Calculated properties

compound; symmetry; system; theory; remark; result
Cd2HgZnS4; P1; neutral Hg vacancy, 32-atom cell, from the pure elements; HSE06; doubtful: it includes the strain energy of another functional's geometry; formation energy 3.9 eV
Ag3CuIn3; P63/mmc; (10-11) surface plane, 7.6 Å slab; rev-vdW-DF2; doubtful: it includes the strain energy of another functional's geometry; surface energy 0.8 J/m²
Sc3PtGa2Al3; P-62m; point defect Sc_Ga⁰, 27-atom supercell; HSE06; doubtful: the average over energy may be far from the value at the Fermi level itself, and can even change the other way; density of states within about 0.4 eV of the Fermi level 0.328 states/eV per atom
SrMg5In2; Immm; -; HISS; -; density of states within about 0.4 eV of the Fermi level 0.318 states/eV per atom
TaMo3Se4S2Te2; Cm; -; HSE06+D3(BJ); doubtful: it includes the strain energy of another functional's geometry; energy of mixing from TaMo3Se6Te2 and TaMo3S6Te2 in the Cm structure 1.722 meV/atom
ordered Rb0.5K0.5AgTe; P-3m1; point defect Pb_Ag, 1 in every 8 substituted; r2SCAN+rVV10; -; substitution energy 1.2 eV
CdSn2I6; C2/m; freestanding sheet, 1L; r2SCAN+D3(BJ); -; formation energy -0.8 eV per atom
Zr3Cr2N5; C2/m; -; PBEsol; -; formation energy -1.3 eV per atom
BaAl2Sn2; P4/nmm; -; r2SCAN+SOC; -; density of states within about 0.4 eV of the Fermi level 0.327 states/eV per atom
V4Mo5; I4/mmm; (110) surface plane, 12.9 Å slab; PBEsol; -; surface energy 3.0 J/m²
Ba3Cu2O5; -; thin film exposing the (010) face, roughly 8 angstroms thick, using the ordered phase's crystallographic axes, outermost barium atoms replaced by lead; PBEsol; -; "mean distance to the nearest neighbour 2.085 Å; height between the outermost atoms 6.692 Å; distance from a replaced site to the nearest atom of the rest of the film 2.460 Å"
RuTlOCl4; -; Se substituting for Cl in a sheet, 1 in 16; PBEsol; -; density of states within about 0.4 eV of the Fermi level 0.390 states/eV per atom
CaZn11; I41/amd; -; HISS; -; density of states within about 0.4 eV of the Fermi level 0.163 states/eV per atom
Ta4Mo; R-3m; -; EAM (force field); -; "elastic constant C44 69.93 GPa; Poisson's ratio (Hill average) 0.330; longitudinal speed of sound in a polycrystal 4.436 km/s; transverse speed of sound in a polycrystal 2.232 km/s; elastic Debye temperature 287.2 K"
Ni2AuSn4; R-3m; -; r2SCAN; -; density of states within about 0.2 eV of the Fermi level 0.352 states/eV per atom
Sc3NiCu2; Cmmm; (010) surface plane, 6.7 Å slab; mBEEF; -; density of states within about 0.2 eV of the Fermi level 0.813 states/eV per atom
KTlTe2; I4/mcm; point defect As_Te, 1 in every 16 substituted; optB86b-vdW; doubtful: it includes the strain energy of another functional's geometry; substitution energy 1.5 eV
MnFe4Ni5; P4/m; (101) surface plane, 8.9 Å slab; HSE06; -; calculated band gap 0.0 eV
VNbO4; C2/m; -; N12; -; net magnetic moment 0.3 μB per atom
Ca3Ni2Ga3; P-1; -; r2SCAN; -; "lattice constant a 4.099 Å; lattice constant b 5.120 Å; lattice constant c 8.343 Å"
Mg3Mn2SnBr18; P-1; -; r2SCAN; -; calculated band gap 0.4 eV
Pt2AgSe3; P-3m1; point defect Se_Pt⁰ (6-fold site), supercell size: 36 atoms, reference: pure elements; r2SCAN; -; formation energy 1.3 eV
Mn4Co8ZnIn3; Pm-3m; -; r2SCAN; doubtful; "longitudinal speed of sound in a polycrystal 5.096 km/s; transverse speed of sound in a polycrystal 2.851 km/s; elastic Debye temperature 401.2 K"
AgCuZnGeTe4; I-4; point defect Cd_Zn, 1 in every 5 substituted; HSE06; doubtful: it includes the strain energy of another functional's geometry; substitution energy 0.0 eV
Pb2HfNbO6; I4mm; point defect v_O⁰ (site 2 of 3), 30-atom supercell; MVS; -; density of states within about 0.4 eV of the Fermi level 0.339 states/eV per atom
Pb3Sn3S4Se2; P3m1; -; HSE06; -; "calculated widest gap near the Fermi level 0.451 eV; calculated gap between filled and empty levels 0.451 eV"
FeCo4Ni7; P-1; (001) surface plane, 6.0 Å slab; r2SCAN; -; net magnetic moment 1.3 μB per atom
AgAl3; P4/nmm; (100) surface, 5.7 Å film; r2SCAN+D4; -; surface energy 1.0 J/m²
thortveitite-type scandium pyrogermanate; -; point defect Ti_Ge, 1 in every 6 substituted; r2SCAN; -; substitution energy -4.4 eV
CaPtP; P63/mmc; (11-20) surface plane, 6.0 Å slab; SevenNet-l3i5 (machine-learned potential); -; surface energy 1.0 J/m²
K2NaInAs2; C2/c; point defect Ge_As, 1 in every 8 substituted; r2SCAN; -; "net spin moment of the cell 1 μB; largest spin moment on one atom 0.356 μB"
Zr8C5N3; R-3m; point defect S_C (site 2 of 3), 1 in every 10 substituted; LDA; -; density of states within about 0.4 eV of the Fermi level 0.269 states/eV per atom